Calculated properties

Formula; System; Theory; Remark; n-type SBH (polarization away from the interface) [eV]; Electron barrier height for polarization directed toward the interface [eV]; Hole Schottky barrier height with polarization pointing away from the interface [eV]; Hole SBH at the interface on the head side of the polarization vector [eV]
a shorted capacitor of polar (Pca21) Hf0.5Zr0.5O2 (001) between Mo(110) electrodes; 8 cation planes thick, ordered alloy, bcc Mo strained to fit the film, abrupt single-domain model, polarization counted from cubic fluorite, with Ta in place of the metal of the electrode's first plane at its top interface, polarized away from the top interface; LDA on r²SCAN+rVV10 geometries; the same calculation in HSE06 missed its lab check; 1.04; 1.21; 2.95; 2.78